4H-SiC, C_Si-H_i complex, 4H polytype, charge -1, Cs symmetry, local vibrational mode: the 2nd highest of 3, a bend or wag of H across its bond to C; r2SCAN; ω_harm: 1373 cm^-1; harmonic frequency with the defect's H replaced by D: 1020 cm^-1
low-cristobalite SiO2(101) (single-silanol coverage: 4.9 nm⁻²), band of the antisymmetric Hf-Cl stretch of Cl bonded to Hf (one mode per cell) at the reacting site before the step O-HfCl3* + H2S → O-HfCl2(SH)* + HCl (earlier: HfCl4 binds at O-H and loses Cl as HCl), simulation cell of 1.6 nm²; PBEsol (remark: such values missed their lab check in r2SCAN+rVV10; less sure, as it couples to atoms that were held); harmonic vibrational wavenumber ν̃: 348 cm^-1
diamond cubic Si [Fd-3m], interstitial C next to interstitial H, charge 0, C1 symmetry, local vibrational mode: the highest of 7, mainly a stretch of C-H; r2SCAN; ω_harm: 2946 cm^-1; vibrational wavenumber in the harmonic approximation using a cell with 64 sites and a single k point: 2968 cm^-1; harmonic frequency with the defect's H replaced by D: 2159 cm^-1; ω_harm (¹²C → ¹³C at the defect's C): 2937 cm^-1
m-HfO2, In_Hf-N_O complex, charge +4, at a 3-fold site of O, C1 symmetry, local vibrational mode: the 2nd highest of 3, mainly a stretch of O-N; PBEsol at r2SCAN's lattice (remark: its lab check passed, but had no case like this; the structure may be metastable in r2SCAN); ω_harm: 1156 cm^-1
wurtzite ZnO, Cu_Zn-F_O complex, charge +1, Cs symmetry, local vibrational mode: the 2nd highest of 2, in a phonon gap; HSE06 at r2SCAN's lattice (remark: its lab check passed, but had no case like this); ω_harm: 282 cm^-1
gaseous BaF2⁻, doublet, anion of: barium difluoride; ωB97X-D3(BJ); ω_harm (mode 1 of 3, numbered by increasing wavenumber): 104 cm^-1; ω_harm (mode 2 of 3, numbered by increasing wavenumber): 366 cm^-1; ω_harm (mode 3 of 3, numbered by increasing wavenumber): 388 cm^-1
wurtzite GaN [P63mc], interstitial H, charge -1, C3v symmetry, local vibrational mode: the highest of 2, 2-fold degenerate; HSE06 at r2SCAN's lattice; ω_harm: 1473 cm^-1
beta-Si3N4, Al_Si-Si_N complex, charge +4, Cs symmetry, local vibrational mode: the 2nd highest of 3, mostly of atoms other than the defect's Al, in a phonon gap; HSE06 at r2SCAN's lattice (remark: its lab check passed, but had no case like this); ω_harm: 786 cm^-1
corundum (Al2O3), C_O-Ca_Al complex, charge +1, C1 symmetry, local vibrational mode: the 2nd highest of 2; r2SCAN (remark: its lab check passed, but had no case like this); ω_harm: 938 cm^-1; vibrational wavenumber in the harmonic approximation using a cell with 80 sites and a single k point: 963 cm^-1; ω_harm (¹²C → ¹³C at the defect's C): 919 cm^-1; harmonic LVM frequency with one ¹⁶O located 1.50 Å from the defect C replaced by ¹⁸O: 926 cm^-1
otherwise H-terminated Ge(110), band of the rock of SiH3 bonded to Si (2 modes per cell) at the reacting site after the step Si2H6(g) → Si2H5* + H* (at two bonded surface atoms (bare Ge and bare Ge)), simulation cell of 1.4 nm²; PBEsol (remark: the product may have lower forms); intensity-weighted centroid of the harmonic frequencies: 464 cm^-1
c-In2O3, Al_In-H_i complex, charge +1, C1 symmetry, local vibrational mode: the 3rd highest of 4, a bend or wag of H across its bond to O; HSE06 at r2SCAN's lattice; ω_harm: 849 cm^-1